{"compound": "freestanding (001)-oriented Hf₀.₅Zr₀.₅O₂ thin film 4 cation layers thick, cut from the ferroelectric orthorhombic Pca2_1 phase", "system": "spontaneous polarization along c, Hf and Zr on alternating atomic planes, 1 F⁻ per 26 Å² added at the positive surface with an equal number of O exchanged for F at the negative one", "method": "HSE06 on r²SCAN+rVV10 geometries", "remark": "not checked against measurements; rough, as the bare film leaves this phase", "formation energy per surface charge pair from the bare film and HF, with H₂O as byproduct (negative values are favorable) [eV]": -1.238}